DFT results

wurtzite AlN in P63mc, Fe on Al's site, charge +1, spin 2, about C3v symmetry, nucleus: Al with 4 N at 1.87 to 1.90 Å, 3.14 Å from the atom with the most spin, mean of 6 alike; DD-PBE0 on HSE06 geometries; Voronoi spin population of the atom 0.012 electrons
β-silicon carbide, defect pair of antisite carbon on the silicon sublattice and a substitutional nitrogen impurity at the carbon site, 3C polytype, charge 0, spin 1/2, about C3v symmetry, nucleus: C with 4 Si at 1.88 to 1.89 Å, 4.39 Å from the atom with the most spin, mean of 3 alike; r2SCAN on HSE06 geometries; Voronoi spin population of the atom 0.012 electrons